Relaxed structures from a DFT study of interstitial H at the C core of the 90° Shockley partial in SiC (F-43m)

They can include metastable forms and reference structures, such as a clean host or a free molecule. Learned potentials proposed many of the starting structures, and made any amorphous part.

The defect in the dipole's cell (C288HSi288, charge +3), relaxed in r2SCAN:
577
Lattice="15.0888 -15.1411 0.0158 16.9147 15.1411 -0.0209 0 0 12.3218" pbc="T T T"
C 15.717 -12.925 0.013
Si 17.463 -12.278 0.014
C 12.058 -10.412 0.015
C 17.398 -10.397 0.009
Si 13.84 -9.773 0.012
C 8.445 -7.89 0.022
C 13.824 -7.881 0.009
Si 15.608 -7.252 0.006
Si 10.241 -7.246 0.008
C 15.641 -5.363 0.004
Si 22.686 -4.801 0.014
Si 6.602 -4.708 0.014
Si 12.088 -4.72 0.003
C 22.725 -2.922 0.01
C 27.834 -2.906 0.005
C 6.53 -2.809 0.009
C 12.186 -2.824 0.003
Si 2.882 -2.203 0.013
Si 14.028 -2.202 0.001
C 2.635 -0.311 0.028
C 14.278 -0.314 0.003
Si 0.82 0.327 0.003
Si 6.047 0.373 0.029
C 16.273 2.212 -0.006
C 27.273 2.161 0.013
Si 29.051 2.839 -0.003
Si 12.826 2.905 -0.004
C 18.152 4.734 -0.002
C 23.552 4.674 0.029
C 12.863 4.765 0.002
Si 25.352 5.323 0.009
Si 14.63 5.382 -0.001
Si 19.95 5.352 0.003
C 9.339 7.241 -0.006
C 14.635 7.259 0.003
C 19.967 7.251 0.002
Si 11.103 7.853 0.014
Si 16.401 7.889 -0.001
Si 21.756 7.88 0.008
C 11.078 9.715 0.039
C 16.364 9.779 -0.003
C 21.733 9.786 -0.001
Si 12.822 10.357 0
Si 18.13 10.407 -0.005
C 18.035 12.301 -0.011
Si 14.464 12.91 -0.012
Si 24.481 -2.363 0.136
Si 10.936 0.507 0.106
Si 23.545 2.749 0.055
C 24.959 -0.548 0.498
C 26.435 -0.545 1.131
Si 8.784 0.517 1.202
C 20.033 -10.368 1.533
Si 16.511 -9.765 1.549
C 16.492 -7.882 1.546
C 21.774 -7.885 1.537
Si 12.931 -7.252 1.55
Si 23.544 -7.296 1.547
Si 18.261 -7.249 1.543
C 12.964 -5.352 1.549
C 18.288 -5.37 1.541
Si 20.061 -4.757 1.541
Si 9.365 -4.674 1.515
Si 14.771 -4.731 1.545
C 20.138 -2.873 1.534
C 14.872 -2.837 1.546
C 9.404 -2.737 1.46
Si 21.909 -2.283 1.544
Si 26.931 -2.346 1.543
Si 11.323 -2.166 1.527
Si 16.692 -2.206 1.536
C 22.143 -0.391 1.478
C 16.928 -0.318 1.521
Si 18.757 0.311 1.492
Si 30.194 0.331 1.508
C 3.266 2.229 1.537
C 13.64 2.225 1.537
C 18.958 2.198 1.523
C 8.448 2.319 1.473
Si 20.794 2.802 1.527
Si 4.983 2.912 1.517
Si 15.426 2.856 1.536
Si 10.204 2.954 1.53
C 15.493 4.74 1.539
C 20.846 4.706 1.54
C 10.219 4.795 1.538
Si 6.696 5.406 1.51
Si 11.991 5.386 1.542
Si 17.275 5.37 1.537
C 17.29 7.261 1.539
Si 13.748 7.877 1.543
Si 19.072 7.888 1.54
C 13.712 9.757 1.544
C 19.042 9.787 1.537
Si 15.464 10.396 1.537
Si 20.822 10.422 1.537
C 15.372 12.29 1.528
Si 17.116 12.93 1.526
C 16.902 14.825 1.522
C 13.065 -12.924 1.553
Si 14.83 -12.285 1.553
C 14.745 -10.401 1.552
Si 11.137 -9.799 1.555
C 11.131 -7.887 1.551
Si 7.544 -7.241 1.562
C 23.534 -5.452 1.552
C 7.55 -5.305 1.55
Si 25.281 -4.847 1.616
C 3.829 -2.817 1.558
Si 5.612 -2.16 1.569
C 5.34 -0.266 1.611
C 11.713 -0.296 1.584
Si 3.477 0.348 1.564
Si 13.491 0.342 1.55
C 24.398 2.082 1.648
Si 26.277 2.723 1.553
C 26.252 4.654 1.55
Si 22.654 5.321 1.566
C 11.988 7.246 1.552
C 22.668 7.246 1.55
C 25.238 -3.006 1.696
Si 23.881 0.21 1.827
H 26.309 0.098 2.033
C 9.089 -0.281 2.932
Si 8.591 -2.124 3.035
C 29.353 -0.329 3.048
Si 21.33 0.265 3.014
Si 7.582 2.959 3.023
C 7.582 4.802 3.046
C 15.724 -12.923 3.095
Si 17.471 -12.277 3.095
C 12.064 -10.402 3.096
C 17.4 -10.399 3.089
Si 13.849 -9.767 3.092
Si 19.151 -9.755 3.082
C 8.444 -7.89 3.1
C 13.828 -7.879 3.089
C 19.133 -7.887 3.083
Si 15.611 -7.251 3.086
Si 20.895 -7.272 3.079
Si 10.236 -7.236 3.089
C 15.644 -5.363 3.084
C 20.9 -5.417 3.081
C 10.255 -5.306 3.076
Si 22.665 -4.849 3.086
Si 6.652 -4.653 3.096
Si 12.079 -4.709 3.088
Si 17.43 -4.734 3.081
C 22.669 -3.022 3.081
C 27.844 -2.879 3.092
C 12.157 -2.805 3.094
C 17.528 -2.847 3.077
C 6.649 -2.677 3.094
Si 2.874 -2.204 3.091
Si 14.018 -2.196 3.087
Si 19.319 -2.225 3.073
C 2.641 -0.309 3.092
C 14.276 -0.309 3.1
C 19.537 -0.337 3.052
Si 0.837 0.33 3.076
Si 16.099 0.328 3.076
Si 10.867 0.361 3.101
C 11.014 2.242 3.063
C 16.279 2.213 3.073
C 21.66 2.151 3.089
C 27.29 2.19 3.094
C 5.83 2.344 3.069
Si 18.086 2.843 3.068
Si 12.793 2.864 3.075
Si 29.085 2.866 3.069
C 12.846 4.739 3.08
C 18.157 4.736 3.075
C 23.55 4.671 3.125
Si 25.352 5.324 3.091
Si 9.345 5.406 3.073
Si 14.62 5.368 3.079
Si 19.956 5.356 3.079
C 14.629 7.25 3.081
C 9.339 7.254 3.079
C 19.977 7.262 3.079
Si 11.108 7.851 3.097
Si 16.398 7.884 3.079
Si 21.771 7.897 3.085
C 11.09 9.705 3.121
C 16.361 9.774 3.077
C 21.764 9.825 3.077
Si 12.825 10.362 3.087
Si 18.127 10.404 3.075
C 18.032 12.298 3.068
Si 14.477 12.903 3.067
Si 5.994 0.505 3.188
Si 23.535 2.747 3.177
Si 24.349 -2.356 3.254
Si 27.678 0.407 3.302
C 23.857 -0.517 3.705
Si 8.132 0.522 4.285
C 22.309 -0.504 4.393
C 13.059 -12.93 4.638
Si 14.83 -12.287 4.638
C 14.743 -10.403 4.634
C 20.035 -10.364 4.631
Si 11.155 -9.772 4.64
Si 16.51 -9.766 4.63
C 11.142 -7.871 4.628
C 16.491 -7.884 4.627
C 21.78 -7.878 4.62
Si 18.26 -7.251 4.623
Si 23.548 -7.279 4.635
Si 7.543 -7.241 4.64
Si 12.937 -7.245 4.629
C 18.286 -5.374 4.622
C 23.545 -5.426 4.639
C 7.55 -5.307 4.636
C 12.969 -5.349 4.624
Si 20.059 -4.766 4.62
Si 9.363 -4.675 4.629
Si 14.774 -4.729 4.623
C 20.132 -2.892 4.615
C 3.816 -2.83 4.626
C 14.876 -2.839 4.621
C 9.4 -2.738 4.628
Si 21.903 -2.331 4.604
Si 26.97 -2.286 4.637
Si 5.588 -2.164 4.63
Si 16.692 -2.205 4.617
C 26.753 -0.384 4.587
C 16.922 -0.318 4.615
Si 3.432 0.347 4.643
Si 13.444 0.346 4.641
Si 18.732 0.316 4.596
Si 30.22 0.324 4.626
C 3.263 2.231 4.624
C 13.632 2.224 4.618
C 18.945 2.205 4.611
C 8.439 2.322 4.559
Si 20.774 2.819 4.614
Si 4.984 2.917 4.625
Si 10.198 2.916 4.597
Si 15.425 2.853 4.613
C 15.491 4.738 4.617
C 20.839 4.718 4.623
C 26.285 4.716 4.629
C 10.216 4.772 4.608
Si 22.647 5.334 4.646
Si 6.7 5.408 4.597
Si 11.986 5.378 4.622
Si 17.276 5.367 4.616
C 11.987 7.24 4.634
C 17.29 7.258 4.618
C 22.665 7.253 4.63
Si 13.748 7.872 4.622
Si 19.071 7.884 4.619
C 13.716 9.751 4.622
C 19.04 9.781 4.615
Si 15.466 10.394 4.617
Si 20.819 10.414 4.616
C 15.376 12.289 4.609
Si 17.122 12.926 4.609
C 16.923 14.824 4.599
Si 25.301 -4.824 4.677
C 25.282 -2.966 4.728
Si 11.293 -2.165 4.651
C 5.207 -0.289 4.678
C 11.572 -0.274 4.689
C 24.566 2.142 4.736
Si 26.336 2.827 4.669
Si 24.98 0.268 4.949
C 7.83 -0.291 6.002
Si 21.505 0.26 6.036
Si 8.325 -2.158 6.109
Si 19.331 -2.221 6.146
C 19.624 -0.338 6.093
C 29.377 -0.336 6.146
Si 16.088 0.327 6.149
Si 27.581 0.272 6.141
C 21.689 2.157 6.13
Si 7.586 2.945 6.11
C 7.581 4.792 6.131
Si 9.346 5.394 6.147
C 15.722 -12.925 6.179
Si 17.467 -12.276 6.178
C 12.059 -10.41 6.178
C 17.401 -10.395 6.171
Si 13.842 -9.772 6.176
Si 19.151 -9.737 6.165
C 8.443 -7.883 6.181
C 13.825 -7.88 6.17
C 19.139 -7.869 6.163
Si 15.609 -7.251 6.168
Si 20.907 -7.251 6.161
Si 10.241 -7.243 6.17
C 15.642 -5.361 6.165
C 20.927 -5.381 6.163
C 10.27 -5.329 6.156
Si 22.699 -4.787 6.178
Si 6.602 -4.707 6.175
Si 12.088 -4.719 6.165
Si 17.43 -4.733 6.161
C 22.752 -2.902 6.176
C 27.852 -2.915 6.17
C 6.529 -2.808 6.17
C 12.186 -2.823 6.163
C 17.532 -2.844 6.157
Si 2.885 -2.204 6.176
Si 14.028 -2.201 6.162
C 2.644 -0.311 6.192
C 14.278 -0.314 6.163
Si 0.834 0.328 6.177
Si 6.047 0.373 6.192
C 16.273 2.213 6.155
C 27.278 2.161 6.182
C 5.877 2.257 6.15
C 11.061 2.342 6.153
Si 18.079 2.845 6.15
Si 23.54 2.758 6.224
Si 29.055 2.841 6.171
Si 12.827 2.905 6.157
C 18.152 4.735 6.158
C 23.55 4.681 6.188
C 12.864 4.765 6.162
Si 25.349 5.333 6.173
Si 14.63 5.382 6.159
Si 19.95 5.353 6.163
C 9.341 7.244 6.155
C 14.635 7.259 6.162
C 19.967 7.252 6.162
Si 11.105 7.855 6.176
Si 16.402 7.888 6.159
Si 21.756 7.881 6.168
C 11.083 9.718 6.201
C 16.366 9.777 6.158
C 21.733 9.786 6.159
Si 12.83 10.353 6.166
Si 18.132 10.405 6.156
C 18.039 12.299 6.151
Si 14.479 12.904 6.154
Si 24.519 -2.326 6.322
Si 10.936 0.507 6.267
C 25.053 -0.5 6.755
Si 8.784 0.517 7.363
C 26.58 -0.498 7.487
C 9.404 -2.737 7.621
C 22.158 -0.384 7.633
C 8.448 2.318 7.634
C 13.062 -12.934 7.718
Si 14.823 -12.289 7.719
C 14.743 -10.404 7.714
C 20.034 -10.367 7.694
Si 11.132 -9.801 7.72
Si 16.509 -9.766 7.711
C 11.13 -7.887 7.712
C 16.492 -7.883 7.707
C 21.777 -7.882 7.698
Si 12.93 -7.254 7.712
Si 23.546 -7.292 7.708
Si 7.543 -7.238 7.724
Si 18.262 -7.248 7.704
C 12.964 -5.352 7.71
C 18.29 -5.369 7.702
C 23.541 -5.447 7.714
C 7.55 -5.303 7.712
Si 20.064 -4.754 7.702
Si 9.365 -4.673 7.676
Si 14.77 -4.731 7.706
C 20.143 -2.87 7.693
C 3.83 -2.818 7.721
C 14.872 -2.837 7.706
Si 21.916 -2.275 7.703
Si 26.962 -2.335 7.716
Si 5.612 -2.16 7.732
Si 11.323 -2.166 7.688
Si 16.691 -2.205 7.696
C 11.713 -0.296 7.745
C 16.927 -0.318 7.681
Si 3.479 0.348 7.73
Si 13.491 0.342 7.711
Si 18.756 0.312 7.652
Si 30.19 0.316 7.693
C 3.267 2.229 7.7
C 13.64 2.225 7.698
C 18.956 2.199 7.683
Si 26.265 2.733 7.725
Si 20.792 2.804 7.689
Si 4.984 2.912 7.679
Si 15.426 2.856 7.697
Si 10.204 2.953 7.691
C 15.493 4.74 7.699
C 20.845 4.708 7.701
C 26.245 4.667 7.705
C 10.219 4.795 7.698
Si 22.652 5.326 7.727
Si 6.698 5.408 7.671
Si 11.991 5.385 7.703
Si 17.276 5.37 7.699
C 11.989 7.244 7.712
C 22.667 7.249 7.711
C 17.29 7.261 7.701
Si 13.749 7.874 7.705
Si 19.072 7.888 7.701
C 13.716 9.751 7.707
C 19.043 9.786 7.699
Si 15.466 10.394 7.7
Si 20.822 10.422 7.699
C 15.377 12.282 7.691
Si 17.117 12.927 7.691
C 16.907 14.822 7.687
Si 25.29 -4.841 7.779
C 5.341 -0.267 7.774
C 24.382 2.106 7.811
C 25.261 -2.998 7.863
Si 23.904 0.231 8.01
C 9.089 -0.281 9.092
Si 27.402 0.268 9.121
Si 19.15 -9.756 9.244
C 13.823 -7.886 9.25
C 19.131 -7.889 9.243
Si 15.608 -7.255 9.247
Si 20.894 -7.273 9.24
Si 10.236 -7.236 9.249
C 15.642 -5.365 9.244
C 20.899 -5.419 9.241
C 10.255 -5.306 9.237
Si 22.664 -4.85 9.245
Si 12.079 -4.709 9.248
Si 17.428 -4.736 9.241
C 22.668 -3.026 9.237
C 17.527 -2.848 9.236
Si 14.018 -2.196 9.247
Si 19.317 -2.225 9.23
Si 8.591 -2.124 9.196
C 19.536 -0.336 9.209
C 29.283 -0.335 9.182
Si 0.828 0.326 9.243
Si 16.099 0.328 9.236
Si 21.331 0.265 9.167
C 11.015 2.241 9.224
C 16.279 2.213 9.234
C 27.247 2.164 9.231
C 5.831 2.344 9.23
Si 18.086 2.843 9.229
Si 29.036 2.824 9.229
Si 12.793 2.864 9.236
Si 7.582 2.958 9.184
C 12.846 4.739 9.242
C 18.157 4.736 9.236
C 7.581 4.801 9.207
Si 9.345 5.405 9.234
Si 14.62 5.368 9.24
Si 19.956 5.356 9.241
C 14.629 7.248 9.244
C 9.338 7.252 9.24
C 19.977 7.262 9.241
Si 16.397 7.883 9.241
Si 21.771 7.897 9.248
C 16.361 9.773 9.24
C 21.764 9.825 9.239
Si 18.126 10.403 9.238
C 18.031 12.296 9.232
Si 14.466 12.915 9.222
C 15.722 -12.926 9.257
Si 17.467 -12.279 9.257
C 12.053 -10.422 9.255
C 17.398 -10.401 9.25
Si 13.836 -9.779 9.252
C 8.442 -7.888 9.261
Si 6.653 -4.653 9.258
C 27.848 -2.903 9.26
C 12.156 -2.805 9.255
C 6.649 -2.677 9.256
Si 2.872 -2.205 9.254
C 2.638 -0.31 9.255
C 14.276 -0.309 9.261
Si 10.867 0.361 9.262
C 21.655 2.153 9.25
Si 23.527 2.757 9.338
C 23.545 4.679 9.288
Si 25.35 5.326 9.252
Si 11.108 7.847 9.258
C 11.091 9.697 9.282
Si 12.826 10.357 9.252
Si 24.346 -2.355 9.408
Si 5.995 0.505 9.352
C 23.831 -0.521 9.844
Si 8.131 0.522 10.445
C 22.297 -0.511 10.549
C 26.72 -0.379 10.686
Si 30.152 0.312 10.742
C 8.439 2.321 10.72
C 13.042 -12.938 10.792
Si 14.813 -12.296 10.793
C 14.737 -10.409 10.793
C 20.033 -10.365 10.791
Si 11.15 -9.78 10.794
Si 16.505 -9.77 10.79
C 11.14 -7.875 10.788
C 16.488 -7.887 10.788
C 21.777 -7.882 10.781
Si 18.257 -7.254 10.783
Si 23.545 -7.285 10.795
Si 7.543 -7.243 10.802
Si 12.935 -7.249 10.788
C 12.968 -5.351 10.784
C 18.282 -5.377 10.782
C 23.539 -5.434 10.799
C 7.55 -5.308 10.798
Si 20.054 -4.77 10.779
Si 25.296 -4.834 10.833
Si 9.363 -4.676 10.79
Si 14.773 -4.731 10.784
C 20.124 -2.896 10.773
C 3.816 -2.831 10.788
C 14.876 -2.84 10.782
C 9.4 -2.739 10.789
Si 21.894 -2.338 10.757
Si 26.947 -2.275 10.782
Si 5.587 -2.164 10.791
Si 11.293 -2.165 10.812
Si 16.691 -2.206 10.777
C 5.205 -0.289 10.84
C 16.922 -0.319 10.775
Si 3.429 0.346 10.804
Si 13.444 0.346 10.803
Si 18.733 0.315 10.755
C 3.262 2.23 10.784
C 13.632 2.224 10.779
C 18.944 2.204 10.773
Si 20.774 2.817 10.776
Si 26.335 2.808 10.798
Si 4.982 2.916 10.786
Si 10.198 2.915 10.758
Si 15.425 2.852 10.775
C 15.491 4.737 10.779
C 20.839 4.717 10.786
C 26.281 4.708 10.787
C 10.216 4.771 10.769
Si 22.646 5.335 10.809
Si 6.699 5.405 10.757
Si 11.986 5.377 10.783
Si 17.276 5.367 10.778
C 11.987 7.238 10.795
C 17.289 7.258 10.78
C 22.665 7.253 10.793
Si 13.748 7.87 10.785
Si 19.071 7.884 10.781
C 13.715 9.746 10.787
C 19.04 9.781 10.777
Si 15.462 10.397 10.778
Si 20.818 10.414 10.778
C 15.368 12.29 10.77
Si 17.111 12.93 10.768
C 16.891 14.824 10.754
C 25.268 -2.984 10.881
C 11.572 -0.275 10.85
C 24.555 2.137 10.888
Si 24.955 0.252 11.058
C 7.83 -0.291 12.163
Si 21.5 0.254 12.194
Si 27.555 0.284 12.198
Si 19.148 -9.74 12.325
C 19.135 -7.873 12.324
Si 20.902 -7.257 12.321
C 20.918 -5.389 12.323
C 10.27 -5.331 12.317
Si 17.429 -4.735 12.322
C 17.53 -2.845 12.318
Si 8.325 -2.158 12.269
Si 19.328 -2.224 12.306
C 19.622 -0.341 12.254
C 29.347 -0.334 12.307
Si 16.089 0.326 12.31
C 21.69 2.152 12.293
C 5.876 2.257 12.31
C 11.061 2.342 12.314
Si 18.079 2.844 12.312
Si 7.586 2.944 12.271
C 7.58 4.79 12.292
Si 9.345 5.392 12.308
